Calculated properties

When (001)-oriented polar orthorhombic HfO2 (space group Pca2_1) between short-circuited (111)-oriented iridium electrodes (8 cation monolayers, single-domain state, abrupt contacts to face-centred cubic Ir strained onto the film, P defined relative to centrosymmetric cubic fluorite) is calculated with RPBE on r2SCAN+rVV10 geometries (remark: the same calculation in r2SCAN+rVV10 missed its lab check; the electrode is strained by up to 6.4%; includes any change in the interface's bonding), the Φ_n(P away from electrode) − Φ_n(P toward electrode) is -0.06 eV.
We ran HSE06 on oxygen vacancy (V_O) in a-InGaZnO4 (average over 3 sites with 2 In + 1 Ga around the O site, E_F at the CBM, relative to ½O2) (remark: a learned potential made the glass; not checked against measurements; some of its traps are shallow in r2SCAN, and may ionise in a larger cell) and found that its E^f (q = 0) is 3.45 eV.
We ran harmonic transition-state theory on r2SCAN+rVV10//rev-vdW-DF2 on the dissociation step *SiBr(CH3)3 → *SiBr(CH3)2 + *CH3 on the (110) facet of Mo (remark: the same calculation in rev-vdW-DF2 missed its lab check on barriers; the path may rise further; only an estimate, as no saddle converged; further bonds break past the saddle) and found that its log10 of the forward rate constant in s⁻¹ at 200 °C is 5.3, its log10 of the forward rate constant in s⁻¹ at 300 °C is 6.7, its log10 of the forward rate constant in s⁻¹ at 400 °C is 7.7 and its log10 of the fraction of gas-phase collisions with the surface that lead to reaction at 300 °C is -1.5.
When the reaction Ru(acac)2(CO)2* → Ru(acac)2(CO)* + CO* on Ru(0001) precovered with 1.3 acac per nm² (1.59 nm² cell, acac: acetylacetonate) is calculated with RPBE//rev-vdW-DF2, the change in apparent activation energy relative to the clean surface, both measured from the gas phase is 0.70 eV.
We ran HSE06 at r2SCAN's lattice on a Zr–H defect pair (Zr_Al–H_i) in alpha-Al2O3 (space group #167) (charge -1, C3 symmetry, local vibrational mode: the highest of 2, mainly a stretch of Zr-H) and found that its harmonic wavenumber ν̃ is 2317 1/cm.
We ran a collision-limit estimate on PBE0-D3(BJ) on the gas-phase reaction Sr(NMe2)2 → Sr(NMe2) + NMe2 (remark: not checked against measurements) and found that its common logarithm of an upper bound on the high-pressure-limit rate constant in s⁻¹ at 200 °C is -6.8, its common logarithm of an upper bound on the high-pressure-limit rate constant in s⁻¹ at 300 °C is -2.3 and its common logarithm of an upper bound on the high-pressure-limit rate constant in s⁻¹ at 400 °C is 0.9.
When the electron-attachment-induced cleavage of vapor-phase BHI into neutral BH and the atomic iodine anion is calculated with PBE0-D3(BJ)//ωB97X-D3(BJ) (remark: not checked against measurements), the 0 K thermochemical limit for the reaction is 0.23 eV.
When an isolated pair of neutral Cr and Ir atoms (lowest electronic state found, relative to the separate atoms) is calculated with scalar-relativistic Hartree-Fock (remark: not checked against measurements; lacks spin-orbit coupling, which matters here), the energy relative to the separated atoms at R = 1.6 Å is 9.871 eV, the energy relative to the separated atoms at R = 1.8 Å is 5.119 eV and the energy relative to the separated atoms at R = 2 Å is 2.330 eV.
We ran harmonic transition-state theory on r2SCAN+rVV10//rev-vdW-DF2 on the breakup of surface-bound HCO into an adsorbed CO fragment and one hydrogen adatom on the scandium/silicon-terminated (010) face of ScSi (c the shortest axis, b the longest) (remark: the same calculation in rev-vdW-DF2 missed its lab check on barriers; the program warned about an electronic state) and found that its log10 of the forward rate constant in s⁻¹ at 200 °C is 6.8, its log10 of the forward rate constant in s⁻¹ at 300 °C is 8.0, its log10 of the forward rate constant in s⁻¹ at 400 °C is 8.8 and its log10 k_b (s⁻¹ per site, unit coverages) at 300 °C is 7.3.
When the reaction HCl(g) → HCl(surface, split or whole) on hydroxylated monoclinic ZrO2(-111), with 4.5 bridging OH per nm², after adsorbing 6.0 HCl per nm² (1.33 nm² cell) is calculated with HSE06//r2SCAN+rVV10 (remark: not checked against measurements; a rebuilt layer, which a real surface needn't reach), the mean ΔE_rxn from zero up to this coverage is -1.09 eV and the incremental reaction energy, averaged from 4.5 per nm² up to this coverage is -0.22 eV.
We ran B3LYP-D4/C-PCM on the first transition state (TS1) along the pathway by which H3PO4 breaks the W–O bond of WO2(OH)-OWO2OH (a cluster representing WO3) in water (3 further explicit waters, etchant at 1 mol/L, a path on which the metal first binds the new group; at this point: W-O forms) and found that its tungsten–oxygen separation along the bond to the leaving group is 1.834 Å, its imaginary-mode frequency ν_i (magnitude) is 58 1/cm, its W-O distance (forming bond) is 3.028 Å and its ∠(incoming group···central atom–leaving group) is 79 degrees.
We ran harmonic transition-state theory on rev-vdW-DF2 on the reaction AlH(N(CH3)2)* → Al(N(CH3)2)* + H* on Al/Ir-terminated IrAl(110) (remark: this method missed its lab check on barriers) and found that its log10 k_b (s⁻¹ per site, unit coverages) at 300 °C is 11.0.
When the undissociated screw dislocation in Si (space group #227) (Burgers vector 1/2⟨110⟩, line along ⟨110⟩, core structure: shuffle set, in the middle of a six-membered ring, dipole array with cores 19 Å apart) is calculated with HSE06 on r2SCAN geometries (remark: not checked against measurements), the E_core + E_el per unit length of dislocation is 1.100 eV/Å.
We ran ωB97M-V//ωB97X-D3(BJ) on dissociative electron attachment to gas-phase RuH2(CO)4 yielding RuH(CO)4⁻ + H (remark: not checked against measurements; far from the other functionals) and found that its 0 K thermochemical limit for the reaction is 0.72 eV.
We ran HSE06 on O-vacancy defect near the interface of an amorphous Al2O3 film on amorphous InGa3Zn2O8 (d = 0.3 Å from interface 1 into a-InGa3Zn2O8, first shell 1 Al / 1 Ga / 1 Zn) (remark: one site in one model; a metastable level; the glass itself may hold the carrier; not converged with the cell's size; this method missed its lab check) and found that its defect level (+1/0) above E_V of a-InGa3Zn2O8 is 2.14 eV, its E_C − E_t (+1/0, a-InGa3Zn2O8) is 0.73 eV, its defect level (+1/0) above E_V of a-Al2O3 is 1.88 eV and its E_C − E_t (+1/0, a-Al2O3) is 3.56 eV.
When (001)-oriented polar orthorhombic HfO2 (space group Pca2_1) between short-circuited (110)-oriented tungsten electrodes (ferroelectric thickness 6 cation layers, mismatch strain applied to the bcc W metal, abrupt junctions, one domain, P referred to centrosymmetric cubic fluorite) is calculated with r2SCAN+rVV10 (remark: not checked against measurements; the film is so thin that its interfaces distort its middle), the P_⊥(mid-film)/P_⊥(bulk) is 107 %.